crystal	case	theory	remark	result
Si(111) surface with Br termination	reaction H(g) + Br* → HBr(g) (abstraction by a radical) at a surface Si atom, A = 1.15 nm² per surface cell	r2SCAN+rVV10	this method missed its lab check on barriers; a structure isn't fully relaxed; its electronic state is in doubt	transition-state energy relative to the adsorbed state 0.03 eV; TS energy vs. separated reactants -0.41 eV; reverse activation barrier measured from the adsorbed final state 0.31 eV
(101) surface of α-cristobalite SiO2 bearing 2.4 trimethylsiloxy and 2.4 OH groups per nm²	etch step (*O)Si(CH3)3 + HF(g) + NH3(g) → (*O)SiF(CH3)2 + CH4(g) + NH3(g) (HF replacing CH3, with NH3 as the proton's relay), surface area of 1.63 nm² per cell	r2SCAN+rVV10	this method missed its lab check on barriers; a higher saddle may lie on the way	ΔE‡ relative to the adsorbed state 2.13 eV; ETS relative to the separated reactants 0.57 eV; reverse reaction barrier with the products still adsorbed 3.09 eV
H-covered Si(001)-2×1	reaction Si3H8(g) + H* → Si2H5* + SiH4(g) (exchange with a surface group; the molecule's Si atom gives one of its own H atoms to the leaving group, and takes the surface's) at a surface Ge atom next to Ge, A = 2.36 nm² per surface cell	HSE06-D3(BJ)//r2SCAN+rVV10	not checked against measurements	transition-state energy relative to the adsorbed state 1.83 eV; TS energy vs. separated reactants 1.16 eV; reverse activation barrier measured from the adsorbed final state 2.11 eV; maximum uphill energy along the full pathway through desorption, from any state to any later one 1.83 eV
a-Al2O3 with an areal fluorine density of 7.2×10¹⁴ cm⁻²	ligand transfer F* + AlH(CH3)2 → H* + AlF(CH3)2, which hands H to a top Al atom (originally bonded to 2 O and 2 F), surface area of 1.11 nm² per cell	r2SCAN+rVV10	this method missed its lab check on barriers; no saddle was found; one patch of a glass that a learned potential made; the barrier may be largely the molecule's release from another site; the surface is metastable, as it has a lower form	ΔE‡ relative to the adsorbed state 1.73 eV
hydroxylated monoclinic ZrO2(-111), with 4.5 bridging OH per nm²	reaction C6H11* + H2 → C6H12 + H* at a full inhibitor layer of 3-hexyne (bound by hexyne + H* → C6H11*; 3.0 per nm²), 1.33 nm² cell	rev-vdW-DF2//r2SCAN+rVV10	r2SCAN+rVV10 missed its lab check on layers' densities and losses; the adsorbed and transition states count from slightly different forms of the surface; the reference surface relaxed to a lower form	ΔE‡ (from the adsorbed state) 2.56 eV
(0001)-oriented β-Si3N4 covered by NH2 and NH species at respective areal densities of 6.0 and 6.0 per nm²	etch step (*N)2(*NH)GeF + HF(g) → (*N)2GeF2···*NH2 (HF adding across the Ge-N back bond (to *NH); Ge in place of the reacting Si atom), simulation cell of 1.50 nm²	r2SCAN+rVV10	this method missed its lab check on barriers; a higher saddle may lie on the way	intrinsic activation barrier (referenced to the adsorbed reactants) 0.98 eV; ETS (relative to separated reactants) 0.19 eV; Ea,rev 0.42 eV
organosilicate glass (SiCOH) with two methyl groups to three Si (modelled as Si27C18O45H54)	reaction Si-O + H2S → Si-SH + H-O of one molecule with one Si-O bond, at the bond with the lowest transition state found	r2SCAN+rVV10	barely checked against measurements; the glass is a bond-switching model; probably about 0.2 eV too low, to judge by coupled cluster on molecules	E_act with respect to the molecule's most favorable state next to the bond 1.79 eV
fluorine-terminated m-HfO2(-111) with a F surface density of 18.3 nm⁻²	ligand transfer F* + B(CH3)3 → CH3* + BF(CH3)2, which hands CH3 to a top Hf atom (originally bonded to 5 F and 3 O), surface area of 1.31 nm² per cell	r2SCAN+rVV10	this method missed its lab check on barriers; the starting site has a lower form; the surface is metastable, as it has a lower form	ΔE‡ relative to the adsorbed state 1.29 eV; ETS relative to the separated reactants 0.89 eV; reverse reaction barrier with the products still adsorbed 0.27 eV; effective activation energy Ea,eff (largest uphill climb from any state to a later one, desorption included) 1.29 eV
amorphous TiO2 with 4.1 OH per nm²	reaction C4H9S* + H2 → BuSH + H* at a full inhibitor layer of butanethiol (bound by BuSH + OH* → C4H9S* + H2O; 2.7 per nm²), 1.46 nm² cell	r2SCAN+rVV10	this method missed its lab check on layers' densities and losses; one patch of a glass that a learned potential made	ΔE‡ (from the adsorbed state) 0.95 eV; apparent activation energy relative to the separated reactants 0.85 eV; reaction energy before product desorption, relative to the separated reactants 0.73 eV; reaction energy to the fully separated products, referenced to the separated reactants 1.77 eV; ΔE_des (gaseous product) 1.04 eV
otherwise hydrogen-terminated 4H-SiC(0001) surface with steps one bilayer high	reaction CH3* + H* → CH2* + H2(g) (elimination from an adsorbed fragment; the group's H leaves with the other site's H) at an atom of a step's edge and the lower terrace's nearest (C-CH3 and Si-H), A = 2.62 nm² per surface cell	RPBE//r2SCAN+rVV10	not checked against measurements	forward activation energy 3.34 eV; reverse activation barrier measured from the adsorbed final state 1.69 eV
clean Mo(110)	reaction GaMe3 → GaMe2* + Me* (dissociative adsorption), A = 1.12 nm² per surface cell	r2SCAN+rVV10	this method missed its lab check on barriers	transition-state energy relative to the adsorbed state 0.11 eV; TS energy vs. separated reactants -1.88 eV; Ea,rev 0.95 eV
otherwise bare Si(001)-(2×1) with one P atom immediately beneath the site	reaction Cl* + H* → HCl(g) (recombinative desorption) at neighbouring atoms of two dimers in one row (Si-Cl and Si-H), A = 2.36 nm² per surface cell	HSE06-D3(BJ)//r2SCAN+rVV10	r2SCAN+rVV10 missed its lab check on barriers; its electronic state is in doubt; no saddle was found	forward activation energy 2.91 eV